BaMgAu2Zn2(10-10) in No. 164, thickness t = 3.9 Å; hybrid DFT (HSE06) (remark: doubtful); DOS near EF (about ±0.2 eV): 0.276 states/eV per atom
Ir8Pd in I4/mmm; DFT (PBEsol); V/N: 14.1 Å³/atom
Cr3HfTi2N6 in P3m1, neutral N vacancy (site 4 of 6), 48-atom cell, from the pure elements; DFT (PBEsol); E_f: 2.12 eV
HfPt3S8 in No. 12, 2D slab, 1 ML; HSE06+D3 (remark: doubtful); directionally averaged hole effective mass (harmonic mean): 0.942 m0
BaAg2F12 in No. 115; mBEEF; calculated VBM–CBM gap: 1.86 eV
CoCuSn2 in P-6m2; DFT (PBEsol); minimum optical phonon frequency ω_min at the Γ point (imaginary modes negative): 81.39 cm^-1
MgAl2GeO6 in No. 15, In substitutional on Mg, 1 out of 4; DD-r²SCANH; calculated width of the largest electronic gap close to EF: 2.773 eV; calculated gap between the highest occupied and lowest unoccupied levels: 2.719 eV; net μ_spin per cell: 1 μB; maximum atom-resolved spin moment: 0.352 μB
Ru2RhCoAl4 in R3m; DFT (PBEsol) (remark: without LO-TO splitting); top zone-centre optical mode: 367 cm^-1
Nb2WSe2Te4 in No. 156, neutral W antisite on the Te site (site 4 of 4), calculated in a cell of 36 atoms; hybrid DFT (HSE06); DOS near EF (about ±0.4 eV): 0.370 states/eV per atom
Sn4AsTe7 in No. 164, P substitutional on Te (site 4 of 4), 1 out of 21; hybrid DFT (HSE06); DOS near EF (about ±0.4 eV): 0.389 states/eV per atom
Ca2NH(11-20) in No. 166, thickness t = 3.5 Å; r²SCAN+rVV10; ionization potential: 2.69 eV
Ge2Si3C3 in No. 38, neutral Si antisite on the C site (site 2 of 2), calculated in a cell of 32 atoms; SOGGA; DOS near EF (about ±0.4 eV): 0.122 states/eV per atom
InGa2Al3Sb4P2 in No. 1; DFT (PBEsol); ΔHf: -0.17 eV per atom
Ba2N2At in C2/c, (010) surface, 4.4 Å film; DFT (r2SCAN); calculated VBM–CBM gap: 0.00 eV
Y6Bi3TeSe2(010) in No. 12, thickness t = 19.2 Å; r²SCAN+SOC; work function: 3.15 eV
Hf2ZrTiN4 in C2/m, (010) surface, 7.9 Å film; DFT (r2SCAN); mean nearest-neighbour (NN) spacing: 2.106 Å; slab thickness d between the centres of the outermost atoms: 6.585 Å; shortest interatomic distance: 1.992 Å